crystal; symmetry; observed; theory; result
NiC4O4·6H2O; P21/c, monoclinic; -; r2SCAN+U+rVV10 shifted to the HSE06 gap; "refractive index n (λ → ∞) 1.63; high-frequency dielectric constant 2.66; real part of the complex refractive index at 589 nm 1.66; birefringence Δn at long wavelengths 0.213; 589 nm birefringence 0.235; Abbe's number 37"
hafnium(IV) oxide (HfO2); Pbca, orthorhombic; HfO2 (phase not stated): refractive index 1.95 (infrared), electronic permittivity 4 (from refractive index squared); r2SCAN shifted to the HSE06 gap; "refractive index n (λ → ∞) 2.07; high-frequency dielectric constant 4.28; real part of the complex refractive index at 589 nm 2.10; birefringence Δn at long wavelengths 0.060; 589 nm birefringence 0.065; Abbe's number 48"
K3Mg2CdF9; P-3m1, trigonal; -; r2SCAN shifted to the HSE06 gap; "refractive index n (λ → ∞) 1.43; high-frequency dielectric constant 2.05; real part of the complex refractive index at 589 nm 1.44; birefringence Δn at long wavelengths 0.002; 589 nm birefringence 0.002; Abbe's number 110"
TlNiTcF6; Imma, orthorhombic; -; r2SCAN+U shifted to the HSE06 gap; "refractive index n (λ → ∞) 1.70; high-frequency dielectric constant 2.89; real part of the complex refractive index at 589 nm 1.75; birefringence Δn at long wavelengths 0.077; 589 nm birefringence 0.122; direct-transition absorption onset at α = 1 × 10⁴ cm⁻¹ 2.67 eV"
Rb3CdB5O10; P21/c; -; r2SCAN shifted to the HSE06 gap; "refractive index n (λ → ∞) 1.55; high-frequency dielectric constant 2.41; real part of the complex refractive index at 589 nm 1.57; birefringence Δn at long wavelengths 0.012; 589 nm birefringence 0.012; Abbe's number 64"
LiC5H3O4N2·H2O; P1, triclinic; -; r2SCAN+rVV10 shifted to the HSE06 gap; "refractive index n (λ → ∞) 1.72; high-frequency dielectric constant 2.95; real part of the complex refractive index at 589 nm 1.76; birefringence Δn at long wavelengths 0.476; 589 nm birefringence 0.541; Abbe's number 22"
TlBSe3; Cc, monoclinic; -; r2SCAN shifted to the HSE06 gap; "refractive index n (λ → ∞) 2.67; high-frequency dielectric constant 7.14; real part of the complex refractive index at 589 nm 3.02; birefringence Δn at long wavelengths 0.317; 589 nm birefringence 0.437; direct-transition absorption onset at α = 1 × 10⁴ cm⁻¹ 2.22 eV"
YMnW2O8; P1, triclinic; -; r2SCAN+U shifted to the HSE06 gap; "refractive index n (λ → ∞) 2.24; high-frequency dielectric constant 5.03; real part of the complex refractive index at 589 nm 2.32; birefringence Δn at long wavelengths 0.122; 589 nm birefringence 0.346; direct-transition absorption onset at α = 1 × 10⁴ cm⁻¹ 1.76 eV"
RhBO3; R-3c, rhombohedral; -; r2SCAN shifted to the HSE06 gap; "refractive index n (λ → ∞) 2.37; high-frequency dielectric constant 5.60; real part of the complex refractive index at 589 nm 2.49; birefringence Δn at long wavelengths 0.100; 589 nm birefringence 0.107; Abbe's number 13"
Ag2AsCl5; P1, triclinic; -; r2SCAN+rVV10 shifted to the HSE06 gap; "refractive index n (λ → ∞) 2.05; high-frequency dielectric constant 4.18; real part of the complex refractive index at 589 nm 2.12; birefringence Δn at long wavelengths 0.113; 589 nm birefringence 0.149; Abbe's number 19"
Cs3V5O14; P31m; -; r2SCAN shifted to the HSE06 gap; "refractive index n (λ → ∞) 2.01; high-frequency dielectric constant 4.03; real part of the complex refractive index at 589 nm 2.10; birefringence Δn at long wavelengths 0.095; 589 nm birefringence 0.163; Abbe's number 13"
Pt(NH3)2(OH)2Cl2; P21/m, monoclinic; -; r2SCAN+rVV10 shifted to the HSE06 gap; "refractive index n (λ → ∞) 1.84; high-frequency dielectric constant 3.37; real part of the complex refractive index at 589 nm 1.88; birefringence Δn at long wavelengths 0.166; 589 nm birefringence 0.188; Abbe's number 29"
FeReF6; C2/m; -; r2SCAN+U shifted to the HSE06 gap; "refractive index n (λ → ∞) 1.59; high-frequency dielectric constant 2.51; real part of the complex refractive index at 589 nm 1.61; birefringence Δn at long wavelengths 0.008; 589 nm birefringence 0.009; Abbe's number 37"
BaMgNiF6; P-31c, trigonal; -; r2SCAN+U shifted to the HSE06 gap; "refractive index n (λ → ∞) 1.45; high-frequency dielectric constant 2.11; real part of the complex refractive index at 589 nm 1.46; birefringence Δn at long wavelengths 0.003; 589 nm birefringence 0.003; Abbe's number 88"
C9H21O4P; P63; -; r2SCAN+rVV10 shifted to the HSE06 gap; "refractive index n (λ → ∞) 1.59; high-frequency dielectric constant 2.51; real part of the complex refractive index at 589 nm 1.60; birefringence Δn at long wavelengths 0.017; 589 nm birefringence 0.018; Abbe's number 68"
Ba4PoSe3; Pmmm, orthorhombic; -; r2SCAN+rVV10 shifted to the HSE06 gap; "refractive index n (λ → ∞) 2.28; high-frequency dielectric constant 5.18; real part of the complex refractive index at 589 nm 2.46; birefringence Δn at long wavelengths 0.005; 589 nm birefringence 0.026; direct-transition absorption onset at α = 1 × 10⁴ cm⁻¹ 2.54 eV"